DFT results

unsupported 5-cation-layer HfO₂ (1̄11) slab cleaved from the monoclinic P21/c phase, with 4 × (O replaced by NH) on each face per 44 Å² cell by r²SCAN+rVV10 (remark: not checked against measurements; sensitive to the arrangement of H) -> size of the vacuum-level shift from one face to the other 0.00 eV, IP − IP_bare (each from the bulk valence band edge and averaged over both faces) -1.91 eV